{"compound": "Ti₆In₂N(111) surface", "space_group": "Fm3̄m", "system": "14.3 Å thick", "method": "r2SCAN+SOC", "near-Fermi-level density of states (DOS, window half-width ≈ 0.2 eV) [states/eV per atom]": 1.182}
{"compound": "CoNi₂Al₂(001) surface", "space_group": "I4/mmm", "system": "21.5 Å thick", "method": "HISS", "near-Fermi-level density of states (DOS, window half-width ≈ 0.2 eV) [states/eV per atom]": 0.284}
{"compound": "HfPd₃", "space_group": "Pm3̄m", "system": "neutral Pd vacancy defect, periodic cell with 32 atoms", "method": "MS-PBEl", "remark": "doubtful", "near-Fermi-level density of states (DOS, window half-width ≈ 0.4 eV) [states/eV per atom]": 0.370}
{"compound": "Sc3Ru2Co", "space_group": "P4/mmm", "system": "(110) surface, 8.9 Å film", "method": "vdW-DF3-opt1", "vacuum work function [eV]": 4.22}
{"compound": "FeAuSb₄(110) surface", "space_group": "P2/m", "system": "9.4 Å thick", "method": "r²SCAN", "near-Fermi-level density of states (DOS, window half-width ≈ 0.2 eV) [states/eV per atom]": 0.365}
{"compound": "chalcopyrite CdSnAs₂", "method": "HSE06", "remark": "doubtful", "calculated width of the largest electronic gap close to EF [eV]": 0.328, "calculated gap between the highest occupied and lowest unoccupied levels [eV]": 0.328, "experimental value": "band gap 0.26 eV (chalcopyrite, 0 K)"}
{"compound": "HAlSO₅", "space_group": "C2/c", "system": "neutral interstitial H, periodic cell with 32 atoms", "method": "BLYP", "remark": "doubtful: the cell's symmetry or starting geometry may have kept it from a lower structure", "calculated width of the largest electronic gap close to EF [eV]": 5.565, "calculated gap between the highest occupied and lowest unoccupied levels [eV]": 0.000}
{"compound": "Cr3Ga4", "space_group": "C2/m", "method": "r²SCAN", "near-Fermi-level density of states (DOS, window half-width ≈ 0.4 eV) [states/eV per atom]": 0.658}
{"compound": "LaZrNO2", "space_group": "Pnma", "system": "neutral O interstitial, 40-atom cell, from the pure elements", "method": "BEEF-vdW", "remark": "doubtful: it includes the strain energy of another functional's geometry", "defect formation enthalpy ΔHf [eV]": -0.87}
{"compound": "chalcopyrite ZnSiAs2", "space_group": "I-42d", "system": "Au substituting for Zn, 1 in 16", "method": "PBEsol", "substitution energy E_sub [eV]": 1.19}
{"compound": "ordered HfSe₁.₅Te₀.₅", "space_group": "Pm", "method": "HSE06+D3", "calculated minimum vertical band gap [eV]": 0.685}
{"compound": "MnPdS₂", "space_group": "R3̄m", "method": "HSE06", "net magnetic moment μ [μB per atom]": 0.75}